Computed values

rhombohedral BaPbH6 (R-3m), P = 4 GPa | DFT (PBE) | volume per atom: 13 Å³/atom
tetragonal SrAl2Ag (P4/mmm) | PET-OMat-S (machine-learned potential) | softest optical mode frequency at q = 0 (negative if unstable): 82.27 cm⁻¹
Cu2CoSiS4 (I-42m), +1.6% biaxial strain in the (001) plane | optB88-vdW | electronic density of states near the Fermi level (within about 0.4 eV): 0.385 states/eV per atom | largest atomic spin magnetic moment: 2.105 μB
orthorhombic HfTiO4 (Cmmm) | DFT (PBE) | volume per atom: 12 Å³/atom
trigonal Ga2PSb (P3m1) | MACE-MPA-0 (machine-learned potential) | softest optical mode frequency at q = 0 (negative if unstable): 62.25 cm⁻¹
rhombohedral Ba3NiRhO6 (R-3c) | PBE+U | a: 10.16 angstrom | c: 11.39 angstrom
rhombohedral RbLaS2 (R-3m), (0001)-plane biaxial strain: +1% | WC | softest optical mode frequency at q = 0 (negative if unstable): 73.32 cm⁻¹
orthorhombic ZrTiO4 (Pmn2_1), under +4.5% shear between [100] and [010] | rigid-ion Morse (force field) | elastic strain energy: 2.834 meV atom⁻¹ | τ: 1.048 GPa
cubic Ta6SnGe (Pm-3), (001)-plane biaxial strain: +0.5% | DFT (PBEsol) | electronic density of states near the Fermi level (within about 0.2 eV): 1.131 states/eV per atom | elastic strain energy: 0.588 meV atom⁻¹ | average in-plane stress (tensile positive): 1.549 GPa
RuNi2Cd (Fm-3m) | MS2 | volume per atom: 13 Å³/atom
tetragonal W2CrO9 (P4/mmm) | DFT (PBEsol) | E_form: -1.9 eV/atom
α-Bi2SeO5, (100)-plane biaxial strain: -1.5% | DFT (LDA) | hole effective mass (harmonic mean over directions): 1.776 m_e